Simulation summary

oxygen-vacancy–fluorine complex near the interface of an amorphous Al2O3 film on amorphous InGaZnO4, 1.4 Å into the amorphous Al2O3 from interface 2 by hybrid DFT (HSE06) (remark: one site in one model; not checked against measurements) → binding energy of F relative to a free F atom (positive if bound), charge state +1 before and after binding 7.41 eV